Computed values

Crystal & Case & Method & Remark & Result \\
\hline
[Ga(H2O)6]³⁺(aq) + C6H4O2²⁻(aq) ⇌ [Ga(C6H4O2)(H2O)4]⁺(aq) + 2 H2O & ligand, in any protonation state: catecholate & PBE0-D3(BJ)/SMD//B3LYP-D4 with 12 explicit outer waters & the same calculation in ωB97M-V/SMD missed its lab check; the method's mean absolute error on like measurements is 2.2 log units & log10 of the association constant at 25 °C 21.6 \\
hcp Ru(0001) with 7.9 Ti atoms per nm², deposited at random and annealed & mean of 2 samples, 101 Å² surface cell & LAK + Boltzmann transport & the same calculation in r2SCAN missed its lab check; the added atoms have clustered; the samples are probably one ordered structure & surface diffuseness 1 − p (0 = fully specular) 0.745; surface-scattering contribution to the resistivity–thickness product per surface, thick-film limit 5.34 μΩ cm nm \\